Simulation summary

At the HSE06 hybrid DFT level, zinc-blende GeSi (F-43m) shows a net magnetization of 0.0 μB per atom. At the r2SCAN+rVV10 level, cubic ScPtAs (scandium platinum arsenide) (F-43m) shows a net magnetization of 0.0 μB per atom.